LaAuAl (space group #62) / DFT-r2SCAN / density 8.67 g/cm³ / energy above competing phases 23 meV/atom / cohesive energy 4.44 eV/atom / states at Fermi level 0.81 per eV per atom